* Al in place of Hf paired with a vacancy of O at the 180° domain wall on (100) in polar orthorhombic (Pca21) Hf0.5Zr0.5O2, with the tetragonal pattern reversed and the polar layers in register, cations ordered in planes that alternate along c, charge +1, defect at (0, 0, 0) and (-0.25, -0.25, 0.25) of the non-polar parent's cell, 3-fold O site, one defect per 51 Å² of wall: PBEsol on r2SCAN+rVV10 geometries (remark: not checked against measurements; uncorrected for its images' field, which can attract the wall) absolute domain-to-domain energy difference of the defect 0.016 eV
* an interstitial O at the 180° domain wall on (010) in polar orthorhombic (Pca21) Hf0.5Zr0.5O2, with the tetragonal pattern reversed and the polar layers in register, which is locally Pbca, cations ordered in planes that alternate along c, charge -2, defect at (0.5, 0, 1) of the non-polar parent's cell, one defect per 53 Å² of wall: HSE06 on r2SCAN+rVV10 geometries (remark: not checked against measurements; the defect partly reverses its neighbours; the defect changes its form as the wall passes; uncorrected for its images' field, which can attract the wall) absolute domain-to-domain energy difference of the defect 0.001 eV
* interstitial O at the 180° domain wall on (010) in polar orthorhombic (Pca21) HfO2, locally Pbca wall with tetragonal-mode reversal but no polar-layer shift, one q = -2 defect per 53 Å² of wall, located at (0, 0, 0.5) in the non-polar parent cell: LDA on r2SCAN+rVV10 geometries (remark: not checked against measurements; the defect partly reverses its neighbours; the defect changes its form as the wall passes; uncorrected for its images' field, which can attract the wall) absolute domain-to-domain energy difference of the defect 0.000 eV
* Al in place of Hf at the head-to-tail 90° domain wall on (011) in polar orthorhombic (Pca21) HfO2, a twin that exchanges b and c, by the operation (a,c,b), charge -1, defect at (0.5, 0.5, 0) of the non-polar parent's cell, one defect per 74 Å² of wall: PBEsol on r2SCAN+rVV10 geometries (remark: not checked against measurements; the two domains differ here, though by symmetry they shouldn't; the periodic cell distorts the wall's potential step; uncorrected for its images' field, which can attract the wall) absolute domain-to-domain energy difference of the defect 0.030 eV